When a dilute Mo solute in Zr2Co3Ga in P63/mmc is calculated with DFT-r2SCAN, the ΔH_sol(Mo) is 0.36 eV, the dissolution energy of molybdenum at saturation is 0.36 eV and the change in crystal volume on incorporating a single molybdenum impurity is 7.4 Å^3.
We ran DFT-r2SCAN on Mo at infinite dilution in WC-type RuB and found that its ΔH_sol(Mo) is 0.55 eV, its dissolution energy of molybdenum at saturation is 1.24 eV and its change in crystal volume on incorporating a single molybdenum impurity is 2.4 Å^3.
We ran DFT-r2SCAN on Mo at infinite dilution in tungsten nitride (W2N) in #194 and found that its ΔH_sol(Mo) is -0.18 eV, its dissolution energy of molybdenum at saturation is -0.03 eV and its change in crystal volume on incorporating a single molybdenum impurity is -0.2 Å^3.
We ran DFT-r2SCAN on Mo at infinite dilution in scandium hafnium nitride (ScHf5N4) in #12 and found that its ΔH_sol(Mo) is 1.39 eV, its dissolution energy of molybdenum at saturation is 1.58 eV and its change in crystal volume on incorporating a single molybdenum impurity is -5.3 Å^3.
When Mo at infinite dilution in Hf6CN2 in #162 is calculated with DFT-r2SCAN, the ΔH_sol(Mo) is 1.13 eV, the dissolution energy of molybdenum at saturation is 1.33 eV and the change in crystal volume on incorporating a single molybdenum impurity is -6.4 Å^3.
We ran DFT-r2SCAN on Mo at infinite dilution in Hf5CN4 in #166 and found that its ΔH_sol(Mo) is 0.61 eV, its dissolution energy of molybdenum at saturation is 0.76 eV and its change in crystal volume on incorporating a single molybdenum impurity is -3.1 Å^3.
We ran DFT-r2SCAN on Mo at infinite dilution in η-Hf3N2 in #166 and found that its ΔH_sol(Mo) is 1.22 eV, its dissolution energy of molybdenum at saturation is 1.37 eV and its change in crystal volume on incorporating a single molybdenum impurity is -5.1 Å^3.
When Mo at infinite dilution in Co6Si2B in #189 is calculated with DFT-r2SCAN, the ΔH_sol(Mo) is 0.47 eV, the dissolution energy of molybdenum at saturation is 1.00 eV and the change in crystal volume on incorporating a single molybdenum impurity is 5.9 Å^3.
When Mo at infinite dilution in intermetallic TaRu3 in #221 is calculated with DFT-r2SCAN, the ΔH_sol(Mo) is -0.30 eV, the dissolution energy of molybdenum at saturation is -0.01 eV and the change in crystal volume on incorporating a single molybdenum impurity is -2.0 Å^3.
We ran DFT-r2SCAN on Mo at infinite dilution in Ti4CN3 in #166 and found that its ΔH_sol(Mo) is 0.34 eV, its dissolution energy of molybdenum at saturation is 0.74 eV and its change in crystal volume on incorporating a single molybdenum impurity is 0.8 Å^3.
When Mo at infinite dilution in ordered TiGe0.5Si1.5 in #20 is calculated with DFT-r2SCAN, the ΔH_sol(Mo) is -1.22 eV, the dissolution energy of molybdenum at saturation is 0.09 eV and the change in crystal volume on incorporating a single molybdenum impurity is -3.0 Å^3.